Calculated properties

- clean (100) surface of silicon with p(2×2) ordering of buckled dimers, surface Si atom (bonded to 3 Si, and to Pt of the adsorbate; 0.3 Å below the adsorbate-free surface's top heavy atom) beside reacted Pt(MeCp)Me3 (split into C8H13Pt (on Si) and CH3 (on Si)), areal coverage of 0.85 per square nanometer: r2SCAN on r2SCAN+rVV10 geometries (remark: other products may be lower) Bader charge of Si (ground state) 0.39 e, Bader charge of Si (with the core hole, counting its charge) -0.77 e
- alpha-quartz silicon(IV) oxide, Ge substituting for Si paired with a native O interstitial, in the q = -2 charge state: r2SCAN Bader charge of Si (one atom 3.3 Å from the defect's centre) 3.24 e, Bader charge of O (one atom 4.0 Å from the defect's centre, the lower in value of 2 sorts there) -1.63 e, Bader charge of O (one atom 4.0 Å from the defect's centre, the higher in value of 2 sorts there) -1.50 e